First-principles data

ωB97X-D3(BJ) gives the transition state of the gas-phase oxidative addition CoCl2 + CH4 → CoH(CH3)Cl2 (doublet path) a magnitude of the imaginary frequency of 1191 cm-1, a total Hirshfeld charge on the first reactant's atoms of -0.14 e and a net spin population on the first reactant's atoms of 1.24. ωB97X-D3(BJ) predicts that the transition state of the gas-phase ligand exchange Pt(acac)2 + AlI3 → Pt(acac)I + Al(acac)I2 (singlet path; acac: acetylacetonate) has a magnitude of the imaginary frequency of 154 cm-1, a O-Al distance (additional bond between the two reactants) of 1.92 Å, a O-Al Mayer bond order (additional bond between the two reactants) of 0.53 and a total Hirshfeld charge on the first reactant's atoms of 0.49 e. ωB97X-D3(BJ) predicts that the activated complex in the gas-phase protolytic reaction between Pt(CH3O)F5 and CH3OH that yields Pt(CH3O)2F4 and HF (S = 1 pathway, step 2 of 2) has a magnitude of the imaginary frequency of 154 cm-1, a F-H distance (additional bond between the two reactants) of 1.56 Å, a F-H Mayer bond order (additional bond between the two reactants) of 0.13, a total Hirshfeld charge on the first reactant's atoms of -0.21 e and a net spin population on the first reactant's atoms of 1.00. B3LYP-D4/C-PCM predicts that the first transition state in the aqueous cleavage of the Si-N bond of Si(NHSiH3)3-NH2 (a cluster model of silicon nitride) by HO2⁻ (keeping its O-O bond) (3 further explicit waters, etchant at 1 mol/L, associative path; at this point: Si-O forms) has a magnitude of the imaginary frequency of 112 cm-1.